Simulation summary

LuPtZn (space group Pnma) | r²SCAN+rVV10 | magnetization M: 0.00 Bohr magnetons per atom
TiPdP (space group Pnma) | DFT (r2SCAN) (remark: the magnetic order is undecided) | magnetization M: 0.27 Bohr magnetons per atom
ScPtH3 (space group Cmcm) | DFT (r2SCAN) | magnetization M: 0.00 Bohr magnetons per atom
caesium hafnium iodide (space group Fm-3m) | r²SCAN+rVV10 | magnetization M: 0.00 Bohr magnetons per atom
Ca6P3N (space group R3) | DFT (r2SCAN) | magnetization M: 0.00 Bohr magnetons per atom
LiH3F4 (space group R3) | DFT (r2SCAN) | magnetization M: 0.00 Bohr magnetons per atom
Tl2IBr (space group P6_3/mmc) | DFT (r2SCAN) | magnetization M: 0.00 Bohr magnetons per atom
LiMgF3 (space group Pnma) | DFT (r2SCAN) | magnetization M: 0.00 Bohr magnetons per atom
NaYTiO4 (space group P-421m) | DFT (r2SCAN) | magnetization M: 0.00 Bohr magnetons per atom
Mg2PdAg (space group Fm-3m) | DFT (r2SCAN) | magnetization M: 0.00 Bohr magnetons per atom
Zr2NbMoHg (space group I4mm) | r²SCAN+rVV10 | magnetization M: 0.00 Bohr magnetons per atom
BiPtI (space group P4/nmm) | r²SCAN+rVV10 | magnetization M: 0.00 Bohr magnetons per atom